Computed values

At the DFT-HSE06 level, trigonal Zr2C (P-3m1) shows a volume of 17.3 Å³ per atom. According to optB86b-vdW, a neutral Hf vacancy in trigonal Ba3ScHf2O9 (P-3m1) (30-atom supercell) has a density of states within about 0.4 eV of the Fermi level of 0.966 states/eV per atom. According to WC, the (11-20) face of rhombohedral K2Na2HgAs2 (R-3m) (13.3-Å-thick slab) (remark: doubtful: it includes the strain energy of another functional's geometry) has a surface energy of 0.27 J/m². According to optB86b-vdW, trigonal Fe4Co (P-3m1) has a density of states within about 0.4 eV of the Fermi level of 1.481 states/eV per atom. At the DFT-r2SCAN level, a (100) slab of TiNiSi2 (thickness: approx. 11 Å, indexing: ordered cell) shows a theoretical band gap of 0.00 eV. According to DFT-r2SCAN, a neutral Sr-on-Bi antisite in Sr2Sc2Bi2S (I4/mmm) (35-atom cell) has a density of states within about 0.4 eV of the Fermi level of 0.928 states/eV per atom. At the DFT-PBEsol level, Ti8N3O2 (C2/m) shows a density of states within about 0.4 eV of the Fermi level of 0.649 states/eV per atom. According to r²SCAN+D3(BJ), a Nb-on-Hf substitution (site 1 of 2) in trigonal ordered Hf0.8Zr0.2S2 (P-3m1) (1 of 12 replaced) has a lattice constant a of 3.625 Å, a lattice constant c of 29.33 Å, a mean distance from the doped site to its 6 nearest neighbours of 2.511 Å and a change in volume per atom of -0.768 %. According to r²SCAN+rVV10, a sheet of LiCrBr4 (P2/m) (3 layers) has a magnetic moment of 0.50 μB per atom. At the DFT-PBEsol level, IrNiGe2 (Pmc21) (remark: without LO-TO splitting) shows a highest zone-center phonon of 274 cm⁻¹. At the WC level, orthorhombic Mg2Mn2TeSe3 (Fmm2) (remark: not the ground state) shows a largest spin moment on one atom of 4.219 μB. According to WC, Pb substituting for Na in RbNaS (P4/nmm) (1 in 8) has a net spin moment of the cell of 0.925 μB and a largest spin moment on one atom of 0.350 μB. At the DFT-PBEsol level, neutral Zn on the Ag site (site 2 of 4) in tetragonal Ag9Zn2Al (P4/mmm) (24-atom supercell, referenced to the pure elements) (remark: doubtful) shows a formation energy of 0.05 eV. According to r²SCAN+D3(BJ)-ATM, a neutral Ca vacancy (next to 3 Al, 6 Ca and 5 Mg) in orthorhombic Ca3Mg2Al (Cmmm) (36-atom supercell, referenced to the pure elements) (remark: doubtful) has a formation energy of 1.42 eV. According to GAM, trigonal Ta4Cr2C3 (P3m1) has a density of states within about 0.4 eV of the Fermi level of 0.437 states/eV per atom. At the TM level, In4BiSb3O8 (R-3m) (remark: doubtful: it includes the strain energy of another functional's geometry) shows a formation energy of -1.32 eV per atom.